DFT results

r2SCAN-D4//ωB97X-D3(BJ) run on gas-phase dissociative ionization e⁻ + Al(allyl)3 → Al(allyl)2 + allyl⁺ + 2 e⁻ (remark: not checked against measurements) finished: thermochemical threshold Eth(0 K) = 10.62 eV
HSE06-D3(BJ)//r2SCAN+rVV10 run on AlN(0001), with OH on three in four of the top Al atoms and H2O on the rest, etch step *Al + *OH + HF(g) + H2O(g) → *Al-F + H2O(g) + H2O(g) (HF turning OH into H2O, with H2O as the proton's relay), 1.00 nm² cell (remark: not checked against measurements; a lower path may exist; other bonds change too; the polar slab has an unscreened field; the surface is metastable, as it has a lower form) finished: activation barrier (from an intermediate) = 0.72 eV, barrier height relative to the separated reactants = -0.68 eV, ΔE‡_rev (adsorbed products → TS) = 0.89 eV, max(E_later − E_earlier) over all pairs of states on the reaction pathway, desorption included = 1.20 eV
r2SCAN+rVV10 run on Si(100)(2×1)-Cl, one Cl atop each dimer atom, etch step (*Ge)(*Si)(*SiCl)SiCl → the surface without it + SiCl2(g) (SiCl2 leaving, with its neighbour's Cl; Ge in place of one of the site's Si neighbours), 1.18 nm² supercell finished: ΔZPE‡ = -0.10 eV
harmonic transition-state theory on rev-vdW-DF2 run on reaction AlH3Cl* + RhCl2* → AlH2Cl* + RhHCl2* on the Al/Rh-terminated RhAl(110) surface (remark: this method missed its lab check on barriers; only an estimate, as no saddle converged; further bonds break past the saddle) finished: base-10 logarithm of the per-site forward rate constant in s⁻¹ at 200 °C and unit coverages = 5.7, base-10 logarithm of the per-site forward rate constant in s⁻¹ at 300 °C and unit coverages = 6.9, base-10 logarithm of the per-site forward rate constant in s⁻¹ at 400 °C and unit coverages = 7.8, log10(k_rev/s⁻¹) at 300 °C, per site at unit coverages = 4.3
PBE0-D3(BJ)//ωB97X-D3(BJ) run on dissociative attachment process e + NbCl5(OH2) → Cl⁻ + NbCl4(OH2) in the gas phase (remark: not checked against measurements) finished: thermochemical threshold Eth(0 K) = -0.65 eV
one-shot HSE06 on r2SCAN+rVV10 orbitals and geometries run on freestanding (100)-oriented tetragonal ZrO2 (P42/nmc) thin film with a thickness of 5 cation layers, orientation given in the axes of a 3.6 × 3.6 × 5.2 Å cell, both faces clean (remark: not checked against measurements) finished: specific surface energy (mean of both faces) = 1.53 J m-2, ΔE_tot w.r.t. the bulk P21/c phase = 809.9 meV per cation, energy of the parent bulk crystal relative to the bulk monoclinic (P21/c) phase = 96.6 meV per cation
B3LYP-D4/C-PCM with 12 explicit outer waters run on [Zr(O2)(OH)2(H2O)2] in aqueous solution, roughly trigonal prismatic, singlet, ligand bound by 2 O; ligand, in any protonation state: peroxide finished: average Zr–O(ligand) bond length = 2.042 Å, mean Zr–O(hydroxido) bond length = 2.047 Å, mean zirconium–oxygen distance for inner-sphere water ligands = 2.258 Å, count of donated hydrogen bonds to outer-sphere water = 6, number of H-bonds accepted from outer-shell waters = 6
r2SCAN+rVV10 run on Mn-doped polar orthorhombic HfO2 (Pca2₁) with Mn on 3.12% of cation sites and charge-compensating vacancies on 1.56% of O sites, zero stress, single Hf31MnO63 SQS, single domain, axis 1 ∥ long axis, axis 3 ∥ P (fluorite reference) (remark: not checked against measurements) finished: 33 component of the piezoelectric stress tensor e = -1.26 C m⁻², 31 component of the piezoelectric stress tensor e = -1.43 C m⁻², 32 component of the piezoelectric stress tensor e = -1.41 C m⁻², 15 component of the piezoelectric stress tensor e = -0.21 C m⁻², 24 component of the piezoelectric stress tensor e = 0.60 C m⁻²
HSE06 on r2SCAN geometries run on indium(III) nitride (P6_3mc, No. 186), glide on (10-10) with slip vector 1/3[-12-10], narrowly spaced planes, interplanar spacing 1.02 Å (remark: not checked against measurements) finished: γus (normal and lateral relaxation) = 2154 mJ/m²
r²SCAN run on interstitial Al in PSG, P/Si = 0.125, q = 0, average of the lowest-energy sites of the cells (remark: the glass is a bond-switching model; charge or spin leaves the guest in some cells) finished: net Bader charge of Al = 2.59 e, net magnetic moment (spin) = 1 Bohr magnetons
transition-state theory on ωB97M-V//r2SCAN+rVV10 run on methylated a-SiO2 representing SiOCH, with surface densities of 2.8 nm⁻² for Si-CH3 and 1.4 nm⁻² for OH, reaction AcOH → OAc* + H* (by O-H scission, opening one of the surface's Si-O bonds; AcOH = acetic acid), 1.45 nm² supercell, gas pressure 10 Pa (remark: r2SCAN+rVV10 missed its lab check on sticking probabilities; a lower, reacted state exists; one patch of a glass that a learned potential made; the slab may have a lower form; with estimated vibrations) finished: log10 of the forward rate constant from the adsorbed state (s⁻¹) at 250 °C = -2.9
rev-vdW-DF2//r2SCAN+rVV10 run on PCl3 adsorbed on bare α-Al2O3(0001), coverage 0.73 per nm², reacted: split into P (on O) and 3 × Cl (on Al), 3 P-Cl bonds opened (remark: not checked against measurements; other products may be lower) finished: reactive chemisorption energy, gas-phase reference (negative = exothermic) = -4.49 eV
one-shot HSE06 on r2SCAN+rVV10 orbitals and geometries run on isolated slab with 6 metal-atom layers built from bulk ferroelectric Pca21 HfO2 in the (010) orientation, bare slab, polar direction along c (remark: not checked against measurements) finished: specific surface energy (mean of both faces) = 1.93 J m-2, ΔE_tot w.r.t. the bulk P21/c phase = 601.4 meV per cation, energy of the parent bulk crystal relative to the bulk monoclinic (P21/c) phase = 71.9 meV per cation
r2SCAN+rVV10 run on multilayer WS2 (layers: 5, stacking: AbA CaC AcA CaC AbA), atomic planes listed from the bottom, A/B/C for anions and a/b/c for cations (remark: not checked against measurements) finished: CBM energy at 0.53 of the distance from Γ to K, referenced to the top-surface vacuum level = -4.140 eV, projected weight of the lowest-energy conduction band state on layer 1 from the bottom = 5 %, projected weight of the lowest-energy conduction band state on layer 2 from the bottom = 25 %, projected weight of the lowest-energy conduction band state on layer 3 from the bottom = 38 %, projected weight of the lowest-energy conduction band state on layer 4 from the bottom = 25 %, projected weight of the lowest-energy conduction band state on layer 5 from the bottom = 5 %
scalar-relativistic r2SCAN run on two-atom system of uncharged Rb and Sb in free space, for the lowest state found, signed by the polarity of the antimony end finished: dipole at 0.3 Å internuclear separation = -2.46 D, dipole at 0.35 Å internuclear separation = -3.84 D, dipole at 0.4 Å internuclear separation = -3.61 D, dipole at 0.45 Å internuclear separation = -0.99 D, dipole at 0.5 Å internuclear separation = -1.08 D, dipole at 0.6 Å internuclear separation = -2.96 D
r2SCAN on HSE06 geometries run on β-silicon nitride, Pt_Si center, charge +1, spin 1/2, about Cs symmetry, nucleus: Si with 4 N at 1.72 to 1.75 Å, 2.98 Å from the atom with the most spin, mean of 2 alike (remark: the isotropic part lacks core polarization) finished: isotropic part of the ²⁹Si hyperfine tensor = -6.40 MHz, axial spin-dipolar term b of the ²⁹Si A-tensor (A∥ = a_iso + 2b) = -0.82 MHz